Sr2Ta2O7 [Cmc21] | DFT (r2SCAN) | shear modulus G 74.9 GPa | E 187 GPa | Poisson ratio 0.25 | density 7.00 g/cm3 | bulk modulus B 114 GPa | A^U 0.88
triclinic C4H12Cu3Mo2N2O10 [#2] | r2SCAN+U+rVV10 | shear modulus G 25.8 GPa | E 66.8 GPa | Poisson ratio 0.29 | density 3.58 g/cm3 | bulk modulus B 51.5 GPa | A^U 0.87
Ca2Pd3Pt [R-3m] | DFT (r2SCAN) | shear modulus G 46.1 GPa | E 122 GPa | Poisson ratio 0.32 | density 8.78 g/cm3 | bulk modulus B 115 GPa | A^U 0.33
orthorhombic Co2FeF8 [#42] | r2SCAN+U | shear modulus G 39.3 GPa | E 106 GPa | Poisson ratio 0.35 | density 4.50 g/cm3 | bulk modulus B 114 GPa | A^U 1.9
monoclinic Nb2V2W3 [#12] | DFT (r2SCAN) | shear modulus G 62.8 GPa | E 173 GPa | Poisson ratio 0.38 | density 12.6 g/cm3 | bulk modulus B 231 GPa | A^U 0.68
tetragonal BaRh2Si2 [#139] | DFT (r2SCAN) | shear modulus G 51.5 GPa | E 126 GPa | Poisson ratio 0.23 | density 6.43 g/cm3 | bulk modulus B 66.5 GPa | A^U 1.2
monoclinic CaCu3Ga2Ru2O12 [#12] | DFT (r2SCAN) | shear modulus G 106 GPa | E 273 GPa | Poisson ratio 0.29 | density 6.35 g/cm3 | bulk modulus B 214 GPa | A^U 0.06
tetragonal BaAg3Si [#129] | DFT (r2SCAN) | shear modulus G 22.3 GPa | E 59.6 GPa | Poisson ratio 0.34 | density 7.01 g/cm3 | bulk modulus B 61.3 GPa | A^U 1.2
tetragonal Ti8RhCu3 [#123] | DFT (r2SCAN) | shear modulus G 65.8 GPa | E 171 GPa | Poisson ratio 0.30 | density 6.13 g/cm3 | bulk modulus B 142 GPa | A^U 0.74
hexagonal RuIr [#187] | DFT (r2SCAN) | shear modulus G 176 GPa | E 455 GPa | Poisson ratio 0.29 | density 17.6 g/cm3 | bulk modulus B 361 GPa | A^U 0.44
tetragonal CaMnFeC2 [#119] | DFT (r2SCAN) | shear modulus G 56.1 GPa | E 145 GPa | Poisson ratio 0.30 | density 4.83 g/cm3 | bulk modulus B 119 GPa | A^U 2.8
monoclinic TlV5S8 [#8] | DFT (r2SCAN) | shear modulus G 40.7 GPa | E 101 GPa | Poisson ratio 0.25 | density 4.63 g/cm3 | bulk modulus B 65.3 GPa | A^U 0.35 [experiment: TlV5S8 (C2): density = 4.9 g/cm³ (measured density)]